Computed values

Crystal; Symmetry; Case; Theory; Remark; Energy relative to the Cm ordering with 71% unlike pairs [meV/atom]
InGaAlSb3; Cm, #8; Cm-ordered, unlike-pair fraction 57%; PBEsol; -; 5.602
InGaAlAs3; Cm, #8; Cm-ordered, unlike-pair fraction 57%; PBEsol; doubtful: it includes the strain energy of another functional's geometry; -0.266
CdHgZnTe3; Cm, #8; Cm-ordered, unlike-pair fraction 57%; PBE; -; -0.350
InGaAlN3; Cm, #8; Cm-ordered, unlike-pair fraction 57%; PBEsol; -; 1.180